DFT results

With r2SCAN, we obtain for an O atom (bonded to 2 In and 1 Zn; 3.38 Å from the defect) at interstitial H (charge -1; as H on metal; nearest metals Zn at 1.7 Å, Zn at 1.8 Å, Zn at 3.5 Å, Ga at 3.6 Å and In at 3.7 Å) in low-density a-InGaZnO₄ model with ρ = 5.24 g·cm⁻³ (remark: such values missed their lab check; a learned potential made the glass; usually not the lowest form at this charge; includes a lasting rearrangement of the glass) a ¹⁷O quadrupole coupling constant (C_Q) of 5.40 MHz and a η_Q of 0.38.